Computed values

Within r²SCAN+U, trigonal NaPbVF6 (space group P-31c) is found to have a number of 6s electrons per lead atom in filled states of 1.9, a Pb 6s-band center vs. VBM (occupied states) of -6.23 eV, a number of 6p electrons per lead atom in filled states of 0.6, a Pb 6p-band center vs. VBM (occupied states) of -5.49 eV, a number of 3d electrons per vanadium atom in filled states of 2.9 and a V 3d-band center vs. VBM (occupied states) of -2.41 eV.
Within r2SCAN, orthorhombic Sr3Pd6Sb5 (space group Pmmn) is found to have a number of 4d electrons per palladium atom in filled states of 9.4, a mean energy of the filled palladium 4d states measured from the Fermi level of -3.11 eV, a number of 5s electrons per antimony atom in filled states of 1.7, a mean energy of the filled antimony 5s states measured from the Fermi level of -9.69 eV, a number of 5p electrons per antimony atom in filled states of 3.8 and a mean energy of the filled antimony 5p states measured from the Fermi level of -3.10 eV.
orthorhombic AlAsS4 (space group I222) was studied in r²SCAN+rVV10, where its number of 3p electrons per aluminum atom in filled states equals 1.6, its number of 4s electrons per arsenic atom in filled states equals 1.4, its As 4s-band center vs. VBM (occupied states) equals -12.57 eV, its number of 4p electrons per arsenic atom in filled states equals 2.7, its number of 3p electrons per sulfur atom in filled states equals 4.5 and its S 3p-band center vs. VBM (occupied states) equals -2.18 eV.
monoclinic BaMo2O2(P2O7)2 (space group P2_1/c) was studied in r²SCAN+U, where its number of 5p electrons per barium atom in filled states equals 5.9, its Ba 5p-band center vs. VBM (occupied states) equals -10.52 eV, its number of 4d electrons per molybdenum atom in filled states equals 3.5, its Mo 4d-band center vs. VBM (occupied states) equals -4.44 eV, its number of 3p electrons per phosphorus atom in filled states equals 1.1 and its P 3p-band center vs. VBM (occupied states) equals -6.02 eV.
Within r2SCAN, rhombohedral HfTi4S8 (space group R-3m) is found to have a number of 5d electrons per hafnium atom in filled states of 2.9, a number of 3d electrons per titanium atom in filled states of 2.7, a mean energy of the filled titanium 3d states measured from the Fermi level of -3.32 eV, a number of 3p electrons per sulfur atom in filled states of 4.6 and a mean energy of the filled sulfur 3p states measured from the Fermi level of -4.17 eV.
Within r2SCAN, tetragonal Ba3CaZn2 (space group P4/mmm) is found to have a number of 5p electrons per barium atom in filled states of 6.0, a mean energy of the filled barium 5p states measured from the Fermi level of -14.20 eV, a number of 3d electrons per zinc atom in filled states of 10 and a mean energy of the filled zinc 3d states measured from the Fermi level of -7.15 eV.
Within r2SCAN, orthorhombic RbNaGeO3 (space group Pna2_1) is found to have a number of 2p electrons per oxygen atom in filled states of 5.1 and an O 2p-band center vs. VBM (occupied states) of -1.67 eV.
Within r²SCAN+rVV10, monoclinic Tl2CeSnTe4 (space group P2/m) is found to have a number of 6s electrons per thallium atom in filled states of 1.9, a mean energy of the filled thallium 6s states measured from the Fermi level of -4.73 eV, a number of 6p electrons per thallium atom in filled states of 1.1, a number of 5d electrons per cerium atom in filled states of 2.0, a number of 4f electrons per cerium atom in filled states of 1.0 and a mean energy of the filled cerium 4f states measured from the Fermi level of -0.32 eV.
tetragonal Ca2Rh4AgSb3 (space group P-4m2) was studied in r2SCAN, where its number of 4d electrons per rhodium atom in filled states equals 8.6, its mean energy of the filled rhodium 4d states measured from the Fermi level equals -2.46 eV, its number of 4d electrons per silver atom in filled states equals 9.8, its mean energy of the filled silver 4d states measured from the Fermi level equals -4.95 eV, its number of 5s electrons per antimony atom in filled states equals 1.6 and its mean energy of the filled antimony 5s states measured from the Fermi level equals -10.29 eV.
Within r²SCAN+rVV10, Sr4Te2SeS (space group P2/m) is found to have a number of 5s electrons per tellurium atom in filled states of 1.8, a Te 5s-band center vs. VBM (occupied states) of -9.69 eV, a number of 5p electrons per tellurium atom in filled states of 5.4, a Te 5p-band center vs. VBM (occupied states) of -1.24 eV, a number of 4p electrons per selenium atom in filled states of 5.4 and a Se 4p-band center vs. VBM (occupied states) of -1.84 eV.
Within r2SCAN, monoclinic UCrGa2 (space group P2_1/m) is found to have a number of 4s electrons per gallium atom in filled states of 0.9, a mean energy of the filled gallium 4s states measured from the Fermi level of -7.14 eV, a number of 4p electrons per gallium atom in filled states of 2.0 and a mean energy of the filled gallium 4p states measured from the Fermi level of -3.24 eV.
monoclinic Hf4W2Al3C3 (space group C2/c) was studied in r2SCAN, where its number of 2p electrons per carbon atom in filled states equals 3.2 and its mean energy of the filled carbon 2p states measured from the Fermi level equals -4.65 eV.
Within r2SCAN, InSn4Bi (space group C2/m) is found to have a number of 5p electrons per tin atom in filled states of 2.4, a mean energy of the filled tin 5p states measured from the Fermi level of -3.07 eV, a number of 6s electrons per bismuth atom in filled states of 1.8, a mean energy of the filled bismuth 6s states measured from the Fermi level of -10.87 eV, a number of 6p electrons per bismuth atom in filled states of 3.0 and a mean energy of the filled bismuth 6p states measured from the Fermi level of -2.75 eV.
Within r2SCAN, triclinic CaMo6Se4S4 (space group P1) is found to have a number of 4d electrons per molybdenum atom in filled states of 5.2, a mean energy of the filled molybdenum 4d states measured from the Fermi level of -2.55 eV, a number of 4p electrons per selenium atom in filled states of 4.5, a mean energy of the filled selenium 4p states measured from the Fermi level of -3.42 eV, a number of 3p electrons per sulfur atom in filled states of 4.6 and a mean energy of the filled sulfur 3p states measured from the Fermi level of -3.71 eV.
tetragonal Ca2ZnGa (space group P4/mmm) was studied in r2SCAN, where its number of 3d electrons per zinc atom in filled states equals 10, its mean energy of the filled zinc 3d states measured from the Fermi level equals -7.19 eV, its number of 4s electrons per gallium atom in filled states equals 1.7, its mean energy of the filled gallium 4s states measured from the Fermi level equals -5.64 eV, its number of 4p electrons per gallium atom in filled states equals 3.2 and its mean energy of the filled gallium 4p states measured from the Fermi level equals -1.17 eV.
Within r2SCAN, Hf5Re24 (space group I-43m) is found to have a number of 5d electrons per hafnium atom in filled states of 3.1, a mean energy of the filled hafnium 5d states measured from the Fermi level of -3.06 eV, a number of 5d electrons per rhenium atom in filled states of 5.9 and a mean energy of the filled rhenium 5d states measured from the Fermi level of -3.37 eV.
Within r2SCAN, hexagonal Ti2PdAs2 (space group P6_3/mmc) is found to have a number of 3d electrons per titanium atom in filled states of 2.9, a mean energy of the filled titanium 3d states measured from the Fermi level of -2.13 eV, a number of 4d electrons per palladium atom in filled states of 9.1, a mean energy of the filled palladium 4d states measured from the Fermi level of -4.54 eV, a number of 4s electrons per arsenic atom in filled states of 1.6 and a mean energy of the filled arsenic 4s states measured from the Fermi level of -12.27 eV.
Within r2SCAN, La3Al2Ge2 (space group C2/m) is found to have a number of 5d electrons per lanthanum atom in filled states of 2.1, a mean energy of the filled lanthanum 5d states measured from the Fermi level of -1.74 eV, a number of 4f electrons per lanthanum atom in filled states of 0.1, a mean energy of the filled lanthanum 4f states measured from the Fermi level of -1.28 eV, a number of 3p electrons per aluminum atom in filled states of 2.2 and a mean energy of the filled aluminum 3p states measured from the Fermi level of -2.37 eV.
Within r²SCAN+rVV10, monoclinic C6H21BN3P (space group Cc) is found to have a number of 3p electrons per phosphorus atom in filled states of 2.0, a P 3p-band center vs. VBM (occupied states) of -5.70 eV, a number of 2p electrons per nitrogen atom in filled states of 3.5 and a N 2p-band center vs. VBM (occupied states) of -4.00 eV.
Within r2SCAN, rhombohedral Tl6TeO6 (space group R-3) is found to have a number of 5p electrons per tellurium atom in filled states of 1.3, a Te 5p-band center vs. VBM (occupied states) of -5.08 eV, a number of 2p electrons per oxygen atom in filled states of 4.9 and an O 2p-band center vs. VBM (occupied states) of -2.38 eV.
Within r²SCAN+rVV10, rhombohedral C21H21ClSn (space group R3) is found to have a number of 3p electrons per chlorine atom in filled states of 5.5 and a Cl 3p-band center vs. VBM (occupied states) of -2.46 eV.
Within r²SCAN+U, monoclinic SrPuO2Br (space group P2_1/m) is found to have a number of 4p electrons per bromine atom in filled states of 5.5 and a Br 4p-band center vs. VBM (occupied states) of -4.50 eV.
Within r2SCAN, K2Na2Gd4Nb2O13 (space group C2/c) is found to have a number of 3p electrons per potassium atom in filled states of 6.0, a K 3p-band center vs. VBM (occupied states) of -12.54 eV, a number of 5d electrons per gadolinium atom in filled states of 1.2, a Gd 5d-band center vs. VBM (occupied states) of -2.25 eV, a number of 4f electrons per gadolinium atom in filled states of 7.1 and a Gd 4f-band center vs. VBM (occupied states) of -2.10 eV.
La3BiAs (space group Pnma) was studied in r²SCAN+rVV10, where its number of 5d electrons per lanthanum atom in filled states equals 2.2, its mean energy of the filled lanthanum 5d states measured from the Fermi level equals -1.98 eV, its number of 4f electrons per lanthanum atom in filled states equals 0.1, its mean energy of the filled lanthanum 4f states measured from the Fermi level equals -1.83 eV, its number of 6s electrons per bismuth atom in filled states equals 1.6 and its mean energy of the filled bismuth 6s states measured from the Fermi level equals -10.95 eV.